Simulation summary

* the gas-phase reaction SnH2(CO) → SnH2 + CO: a collision-limit estimate on r2SCAN-D4//PBE0-D3(BJ) (remark: not checked against measurements) log10 of an upper bound on the high-pressure rate constant in s⁻¹ (200 °C) 8.9, log10 of an upper bound on the high-pressure rate constant in s⁻¹ (300 °C) 10.2, log10 of an upper bound on the high-pressure rate constant in s⁻¹ (400 °C) 11.0
* otherwise clean Si(001)-2×1, with one C atom just under the site, reaction SiH2Cl* → SiH2* + Cl* (decomposition of an adsorbed fragment; the group's Cl moves to a surface Si atom that is two bonds from its site, and its Si atom bonds to a surface Si atom that is two bonds from its site) at the two atoms of one dimer (Si-SiH2Cl and Si-Cl), 2.36 nm² cell: transition-state theory on RPBE//r2SCAN+rVV10 (remark: r2SCAN+rVV10 missed its lab check on barriers; a state with two lone dangling bonds may have a lower, spin-polarized form; other bonds change too) log10 of the rate constant of crossing the barrier in s⁻¹ (400 °C) 6.2, log10 of the rate constant of crossing the barrier in s⁻¹ (600 °C) 7.7, log10 of the rate constant of crossing the barrier in s⁻¹ (800 °C) 8.7, log10 of the rate constant of crossing the barrier in s⁻¹ (1000 °C) 9.4
* gas-phase dissociative ionization e⁻ + IrCp(SMe2) → Ir(SMe2)⁺ + Cp + 2 e⁻: PBE0-D3(BJ)//ωB97X-D3(BJ) (remark: not checked against measurements; a ground state's spin is unsure) thermochemical threshold energy at 0 K 10.24 eV
* non-crystalline SiO2 with 4.1 surface OH groups per square nanometer, bis(diethylamino)silane adsorbed on a full inhibitor layer of (dimethylamino)trimethylsilane (bound by SiMe3(NMe2) + H* → SiC3H9* + C2H7N; 2.8 per nm²), less one molecule per cell,, surface cell area 1.45 nm²: rev-vdW-DF2//r2SCAN+rVV10 (remark: not checked against measurements; one patch of a glass that a learned potential made; the slab has a lower form) molecular adsorption energy (negative if bound) -0.64 eV
* reaction MoCl* → Mo* + Cl* on Mo/N-terminated β-Mo2N(001): rev-vdW-DF2 (remark: this method missed its lab check) activation barrier from the adsorbed reactant 0.55 eV
* hydroxylated rutile-SnO2(110) carrying 4.7 terminal OH nm⁻² and 4.7 bridging OH nm⁻², reaction OH* + CF3COOH → O2CCF3* + H2O (surface group's replacement), 1.29 nm² supercell: transition-state theory on r2SCAN+rVV10 (remark: not checked against measurements; sensitive to the slab's thickness) log10 of the rate of crossing the barrier in s⁻¹ (from the gas at 1 Torr, per free site, 100 °C) -1.0, log10 of the rate of crossing the barrier in s⁻¹ (from the gas at 1 Torr, per free site, 200 °C) -0.9, log10 of the rate of crossing the barrier in s⁻¹ (from the gas at 1 Torr, per free site, 300 °C) -0.8, log10 of the rate of crossing the barrier in s⁻¹ (from the gas at 1 Torr, per free site, 400 °C) -0.7, log10 of the rate constant of crossing the barrier in s⁻¹ (from the adsorbed state, 100 °C) 0.2, log10 of the rate constant of crossing the barrier in s⁻¹ (from the adsorbed state, 200 °C) 2.7
* two-atom system of uncharged Mg and Au in free space, lowest unrestricted SCF solution located: scalar-relativistic r2SCAN net number of unpaired spins (0.25 Å apart) 1, net number of unpaired spins (0.3 Å apart) 3, net number of unpaired spins (0.35 Å apart) 3, net number of unpaired spins (0.4 Å apart) 1, net number of unpaired spins (0.45 Å apart) 3, net number of unpaired spins (0.5 Å apart) 3
* two-atom system of uncharged Sc and In in free space, lowest-lying state found, measured from the free-atom dissociation limit: scalar-relativistic LDA (remark: not checked against measurements; the basis may hold a barely bound electron too tightly) interaction energy (0.25 Å apart) 10549.2 eV
* gas-phase reaction NHI2 → NI2 + H: PBE0-D3(BJ) N-H distance to the leaving ligand in the reactant 1.019 Å, total Wiberg-Mayer bond order to the leaving ligand 0.88, relaxed force constant of the bond that breaks 675 N/m, Bader charge on the leaving ligand in the reactant 0.40 e, electronic dissociation energy to unrelaxed fragments 372 kJ/mol
* 2D Ga2S3 monolayer of the α-In2Se3 structure type, relaxed from a polar start, fourfold metal below and sixfold above: r2SCAN+rVV10 (remark: not checked against measurements) thickness between its outer atomic planes 5.91 Å, height of the middle anion above the metals' mean 0.323 Å, out-of-plane 2D polarization (positive upward) -14.13 pC/m, electrostatic potential step (vacuum above minus below) -1.596 V
* amorphous In2O3, H atom (neighbours In at 1.74 Å (which has 4 O); nearest O at 2.66 and 2.75 Å) at an O vacancy holding two H (charge 0; as two H on metals; the missing O was bonded to 4 In; nearest metals In at 2.1 Å, In at 2.4 Å, In at 2.7 Å, In at 2.8 Å and In at 3.5 Å): LAK on r2SCAN geometries (remark: such values missed their lab check, which had only other elements; a learned potential made the glass; includes a lasting rearrangement of the glass) quadrupole coupling C_Q of ²H 0.055 MHz, field-gradient asymmetry η 0.26
* amorphous InGaZnO4 of low density (5.53 g/cm³), Ga atom (bonded to 5 O; 3.72 Å from the defect) at interstitial H (charge -1; as H on metal; nearest metals Zn at 1.6 Å, Zn at 1.7 Å, In at 2.3 Å, Ga at 3.3 Å and Zn at 3.5 Å): r2SCAN meta-GGA (remark: not checked against measurements; a learned potential made the glass; usually not the lowest form at this charge; without the cell's charged background, about 0.2 eV higher per unit of positive charge; with the core hole its sign may differ) initial-state Ga 1s binding-energy shift (relative to its element's mean in the defect-free film) 0.07 eV, initial-state Ga 1s binding-energy shift (relative to the same atom without the defect) -0.09 eV
* Cu at the Σ9 (221)[1-10] symmetric tilt grain boundary in fcc Al, one solute atom per 0.96 nm²: DFT (PBEsol) (remark: only its sign in r2SCAN was checked against measurements) Rice-Wang change in the work of separation per solute atom (negative if embrittling) (solute at its most stable site on either fracture surface) 0.29 eV
* RuAl(110) (clean surface), Mo atom (in C5MoO5; bonded to 5 C and O, and to 2 Al of the surface) of reacted Mo(CO)6 (split into C5MoO5 (on Al and Ru) and CO (on Al and Ru)), surface concentration Γ = 1.00 nm⁻²: r2SCAN on r2SCAN+rVV10 geometries (remark: other products may be lower) Bader charge of Mo (ground state) 1.11 e, Bader charge of Mo (with the core hole, counting its charge) 0.74 e, adsorbate's gain of Bader electrons with the core hole (which overstates the charge transfer) 0.98
* Ta(NH2)Cp(CO)3 adsorbed on N-terminated ε-TaN(10-11): RPBE//rev-vdW-DF2 (remark: the same calculation in rev-vdW-DF2 missed its lab check) formation energy (against Ta(s), CH4(g), H2O(g), NH3(g) and H2(g)) 9.94 eV
* amorphous-phase Ga2O3, one H2 molecule, at the saddle point of the hop through one cell's limiting aperture, a ring window of 5 Ga and 5 O atoms, centered 1.58 Å from the closest atom of the undeformed glass, nearest contact H–O 1.95 Å: r2SCAN+rVV10 (remark: a learned potential made the glass; bonds of the glass change; for the intact gas, which may also react with the glass) harmonic wavenumber of the guest with the glass held still (highest mode) 4260 cm-1, harmonic wavenumber of the guest with the glass held still (2nd highest mode) 960 cm-1, harmonic wavenumber of the guest with the glass held still (3rd highest mode) 810 cm-1, harmonic wavenumber of the guest with the glass held still (4th highest mode) 730 cm-1, harmonic wavenumber of the guest with the glass held still (5th highest mode) 470 cm-1
* a single Cu adatom at a close-packed step, with Sb in every second site of its edge, of Cu(100): r2SCAN+rVV10 (remark: this method missed its lab check on metal adatoms; the added element's arrangement is assumed; one such structure, met by chance) adsorption energy from the free atom, once it has entered or rearranged the surface -4.033 eV
* gaseous Nb(O)Me, name: methyloxoniobium: ωB97X-D3(BJ) Hirshfeld charge on the Nb atom 0.64 e, Hirshfeld charge on the O atom -0.41 e, Hirshfeld charge on the methyl ligand -0.22 e, Hirshfeld spin population on the Nb atom 1.97, Hirshfeld spin population on the O atom -0.02, Hirshfeld spin population on the methyl ligand 0.05
* amorphous In-Ga-Zn-O (In:Ga:Zn = 5:1:3), In atom (neighbours O at 2.08, 2.15, 2.18, 2.22, 2.31 and 2.37 Å; nearest metal Zn at 3.01 Å; 2.67 Å from the defect) at interstitial H (charge 0; as H on metal; nearest metals Zn at 1.7 Å, In at 2.7 Å, In at 2.9 Å, Zn at 2.9 Å and In at 3.5 Å): HSE06 on r2SCAN geometries (remark: a learned potential made the glass; the structure isn't a minimum in HSE06; this form is never the stable one in HSE06) net s spin on the atom (in its PAW sphere) -0.003 electrons, net p spin on the atom (in its PAW sphere) -0.003 electrons, net d spin on the atom (in its PAW sphere) 0.000 electrons
* bare, unpassivated (001) surface of the C54 polymorph of TiSi2, surface Si atom (bonded to H, Si and 4 Ti; level with the adsorbate-free surface's top heavy atom) beside reacted HBr (split into Br (on Ti) and H (on Si and Ti)), surface concentration Γ = 0.64 nm⁻²: PBEsol ΔSCF on r2SCAN+rVV10 geometries (remark: its lab check passed, but had no case like this; the thin slab distorts; the surface is metastable, as it has a lower form; other products may be lower) core-level Si 2p3/2 binding energy (from the Fermi level, calibrated to one measured line) 99.64 eV, core-level Si 2p3/2 binding-energy shift (relative to the substrate's own line) 0.49 eV
* Cl-terminated Ge(111) with one Cl per top-layer Ge atom, etch step (*Ge)GeCl3 + HCl(g) → *GeH + GeCl4(g) (HCl breaking the last Ge-Ge back bond; once the site has reacted with 2 HCl), 1.25 nm² supercell: HSE06-D3(BJ)//r2SCAN+rVV10 (remark: not checked against measurements; includes the strain of a crowded layer) adsorption energy before reaction (negative if bound) -0.18 eV
* amorphous In-Ga-Zn-O (In:Ga:Zn = 3:1:2), Zn atom (neighbours O at 1.93, 1.93, 2.05 and 2.15 Å; nearest metal In at 3.10 Å), pristine, quenched model 3: HSE06 ΔSCF on r2SCAN geometries (remark: not checked against measurements; a learned potential made the glass) core-level Zn 2p binding-energy shift (relative to its element's mean in the defect-free film) 0.18 eV
* the reaction Ru(chd)* + O* → Ru* + cyclo[CH(O)CH2CH2CHCHCH]* on Ru(0001), chd: 1,3-cyclohexadiene: optB88-vdW//rev-vdW-DF2 (remark: the same calculation in rev-vdW-DF2 missed its lab check) activation barrier from the separately adsorbed reactants 2.24 eV
* NiSi2 (Fm-3m), Si vacancy: DFT (PBEsol) (remark: the same calculation in r2SCAN missed its lab check on diffusion in compounds) migration barrier 1.27 eV
* dimerized Si(100) (2×1) with a monolayer of Cl, one on each dimer atom, C atom (in C6H10; bonded to 3 H and C; one of 2 alike) of reacted 3-hexyne (turned into C6H10Cl (with Cl from the slab, on Si)), surface concentration Γ = 0.85 nm⁻²: PBEsol ΔSCF on r2SCAN+rVV10 geometries (remark: other products may be lower) core-level C 1s binding energy (from the vacuum level of the adsorbate-free surface, calibrated to one measured line) 289.83 eV
* beta-trisilicon tetranitride, Mn dopant on a Si site, charge-state-specific ground-state geometry: r2SCAN meta-GGA (remark: not checked against measurements) relaxation volume (charge 0) 4.4 Å³
* electron-impact fragmentation of SiHBrI gas into the cation SiHBr⁺ and the atomic anion I⁻: ωB97M-V//ωB97X-D3(BJ) (remark: not checked against measurements) thermochemical threshold energy at 0 K 7.79 eV
* amorphous In-Ga-Zn oxide (In:Ga:Zn = 10:1:1), Ga atom (bonded to 5 O at 1.83 to 2.11 Å), defect-free, quenched sample 2: r2SCAN meta-GGA (remark: such values missed their lab check; a learned potential made the glass) quadrupole coupling C_Q of ⁷¹Ga 16.4 MHz, field-gradient asymmetry η 0.47
* the aqueous cleavage of the Si-O bond of SiF3-OSiH3 (a cluster model of SiO2) by HF2⁻, 3 further explicit waters, etchant at 1 mol/L, associative path: r2SCAN-D4/SMD//B3LYP-D4 (remark: this method missed its lab check; rough, as its top isn't a saddle) Gibbs energy barrier at 25 °C (largest rise from the reactants or any minimum reached first) 26.3 kJ/mol, log10 of the Eyring rate per bond in s⁻¹ (25 °C, 1 mol/L of etchant) 8.2
* decomposition of adsorbed CHCHCH to adsorbed C2H2 and adsorbed CH on Al/Co-terminated CoAl(110): RPBE//rev-vdW-DF2 activation barrier from the adsorbed reactant 0.26 eV
* epsilon-titanium(II) hydride: rev-vdW-DF2 shortest H-H distance 2.095 Å, shortest H-Ti distance 1.909 Å, shortest Ti-Ti distance 3.079 Å
* O vacancy near the amorphous SiO2/amorphous InGaZnO4 interface (model 2), site in the amorphous SiO2 film, 1.7 Å off interface 1, CN = 2 (Si): TASK (remark: one site in one model; includes a wider rearrangement of the stack; not converged with the cell's size; the same calculation in HSE06 missed its lab check) transition level above valence band of amorphous InGaZnO4 (+2/0) 1.30 eV